Pnma TiB(210) on P-6m2 WC(10-10), fit 3
functional: r2SCAN+rVV10
work of separation (WoS): 4.68 J/m²
smallest cross-interface atomic separation: 1.59 Å
Φ(TiB) − Φ(WC): -1.21 eV

P4/nmm AgLaOS(001)/F-43m BP(100)
functional: r2SCAN+rVV10
smallest cross-interface atomic separation: 2.13 Å

K0.5Na0.5TaO3/PbSnO3 on Ba0.5Pb0.5TiO3(001)
functional: a dielectric-dependent hybrid with spin–orbit coupling
valence band offset (K0.5Na0.5TaO3 relative to PbSnO3): -0.604 eV
calculated energy gap of K0.5Na0.5TaO3: 3.91 eV
calculated energy gap of PbSnO3: 3.21 eV

CaF2(110)/W(110) interface
functional: r2SCAN+rVV10
interlayer distance at the interface: 2.29 Å

Im-3m Na(100) on F-43m YPtSb(100)
functional: r2SCAN+rVV10
smallest cross-interface atomic separation: 2.95 Å
interfacial dipole: -1.15 eV

Fddd TiSi2(111) on P63/m Si3N4(10-10), fit 2
functional: r2SCAN+rVV10
remark: this method failed a lab check: work of separation
work of separation (WoS): 2.02 J/m²

P63/mmc Be(0001)/Pn-3m SiC2N4(111)
functional: r2SCAN+rVV10
remark: this method failed a lab check: work of separation
work of separation (WoS): 0.830 J/m²

Hf5N6Sc (#12)
functional: r²SCAN
energy released on reaction with solid magnesium: 0.00 eV per Mg atom
first-stage gravimetric Mg uptake capacity: 0.0 %

F-43m GaAs(110) with an I4/mmm Sr3Ti2O7(001) overlayer, lattice match 2
functional: r2SCAN+rVV10 with HSE06 band edges
valence band offset (Sr3Ti2O7 relative to GaAs): -2.59 eV
conduction band offset (Sr3Ti2O7 relative to GaAs): -0.439 eV

Fd-3m ZnRh2O4(111) contacted by Fm-3m Au(111)
functional: r2SCAN+rVV10 with HSE06 band edges
remark: this method failed a lab check: a barrier's change between two metals on one substrate
barrier height ΦBn: 1.78 eV
barrier height ΦBp: 1.15 eV

Fm-3m CrN(100) with a P-4m2 AlInAs2(001) [zincblende (100)] overlayer
functional: r2SCAN+rVV10 with HSE06 band edges
valence band offset (AlInAs2 relative to CrN): 0.341 eV
conduction band offset (AlInAs2 relative to CrN): 0.121 eV

HfO2/Re3Lu interface
functional: r²SCAN
remark: a learned potential made the glass; this method failed a lab check: effective work function on HfO₂
effective work function of the metal on the dielectric: 3.49 eV

Fm-3m CaSe(100)/I-42d MgGeAs2(110), lattice match 2
functional: r2SCAN+rVV10
work of separation (WoS): 0.558 J/m²
smallest cross-interface atomic separation: 2.59 Å
interfacial dipole: -1.07 eV

R-3m LaCuO2(01-12)/Fm-3m BaO(100)
functional: r2SCAN+rVV10
work of separation (WoS): 0.853 J/m²
smallest cross-interface atomic separation: 2.55 Å
interfacial dipole: 1.59 eV

Pnma NiGe(101) on I4/mmm Sr4P2O(110)
functional: r2SCAN+rVV10
smallest cross-interface atomic separation: 2.44 Å
interfacial dipole: 2.97 eV

P-3m1 Er2O2Se(01-11)/Fm-3m KF(100)
functional: r2SCAN+rVV10
work of separation (WoS): 0.543 J/m²
smallest cross-interface atomic separation: 2.29 Å
interfacial dipole: 2.82 eV

Pna21 BiInO3(010) with a Fm-3m GeTe(110) overlayer
functional: r2SCAN+rVV10 with HSE06 band edges
valence band offset (GeTe relative to BiInO3): 2.88 eV
conduction band offset (GeTe relative to BiInO3): -0.673 eV

Pm-3m NiAl(110)/P-3m1 La2O3(0001), lattice match 4
functional: r2SCAN+rVV10
smallest cross-interface atomic separation: 1.84 Å
interfacial dipole: 1.61 eV

GaIn3N4 (#8)
functional: an estimate of the branch point (r2SCAN)
EBP − E_VBM: 1.35 eV

Fm-3m BaO(100) with a Cc Ga2Se3(010) overlayer
functional: r2SCAN+rVV10 with HSE06 band edges
valence band offset (Ga2Se3 relative to BaO): 0.816 eV
conduction band offset (Ga2Se3 relative to BaO): -0.355 eV

I41md NbAs(001)/I-42m Ag2ZnSnS4(001)
functional: r2SCAN+rVV10
smallest cross-interface atomic separation: 2.44 Å
interfacial dipole: -0.111 eV

F-43m ZnSe(110) on P4/nmm LaOF(100)
functional: r2SCAN+rVV10
work of separation (WoS): 1.20 J/m²
smallest cross-interface atomic separation: 1.96 Å
interfacial dipole: 2.45 eV

I41/amd Sn(100)/Pm-3m CoGa(110)
functional: r2SCAN+rVV10
work of separation (WoS): 1.74 J/m²
smallest cross-interface atomic separation: 2.63 Å
Φ(Sn) − Φ(CoGa): -0.882 eV

S-terminated Ti2SC(0001)/Au(111) interface
functional: r2SCAN+rVV10
interfacial cleavage energy: 1.07 J/m²
interfacial work of adhesion (bounded above by 2γ of the metal): 1.07 J/m²
wetting angle: 97.3 °
interlayer distance at the interface: 2.57 Å

P63/mmc InSe(0001) contacted by P4/mmm TiAl(110)
functional: r2SCAN+rVV10 with HSE06 band edges
remark: this method failed a lab check: a barrier's change between two metals on one substrate
barrier height ΦBn: 0.457 eV
barrier height ΦBp: 0.664 eV

Fm-3m TaN(100)/P63/mmc La(0001)
functional: r2SCAN+rVV10
work of separation (WoS): 2.41 J/m²
smallest cross-interface atomic separation: 2.54 Å
Φ(TaN) − Φ(La): -0.426 eV

Al/In2AsP(110) Schottky contact
functional: r2SCAN with HSE06 band edges
remark: this method failed a lab check: a barrier's change between two contacts on one III–V crystal; this method failed a lab check: a barrier's change between two nitrides or other such compounds on Si or Ge
barrier height ΦBn: -0.123 eV
barrier height ΦBp: 0.874 eV

Imm2 SrSi6N8(100) with a P-4m2 HgCdTe2(001) [zincblende (100)] overlayer
functional: r2SCAN+rVV10 with HSE06 band edges
valence band offset (HgCdTe2 relative to SrSi6N8): 1.30 eV
conduction band offset (HgCdTe2 relative to SrSi6N8): -2.70 eV

Pnnm PtGe2(110)/F-43m BeS(110)
functional: r2SCAN+rVV10
smallest cross-interface atomic separation: 2.23 Å
interfacial dipole: -0.380 eV

Fm-3m PbS(100)/Fddd Ag2SO4(001)
functional: r2SCAN+rVV10
work of separation (WoS): 0.632 J/m²
smallest cross-interface atomic separation: 2.52 Å
interfacial dipole: -1.04 eV

ZrO2/Ag3Sn interface
functional: r²SCAN
remark: a learned potential made the glass; this method failed a lab check: effective work function on HfO₂
effective work function of the metal on the dielectric: 4.18 eV

Cmc21 BaZnF4(010) contacted by Pm-3m LaPb3(110)
functional: r2SCAN+rVV10 with HSE06 band edges
remark: this method failed a lab check: a barrier's change between two metals on one substrate
barrier height ΦBn: 0.323 eV
barrier height ΦBp: 6.84 eV